Simulation summary

When GdCo12B6 in R-3m is calculated with r2SCAN, the maximum magnetic moment on an individual atom is 7.14 μ_B, the spontaneous magnetization is 0.16 T, the abs((N_↑ − N_↓)/(N_↑ + N_↓)) at E_F is 30 % and the energy of the lowest non-ferromagnetic order relative to the ferromagnetic state is -10 meV per magnetic atom. Experimentally, it has an ordered moment of 6.9 μB (for Gd, 4 K, neutron diffraction) and a saturation moment per atom of 0.0789 μB (SrNi12B6 type, 77 K).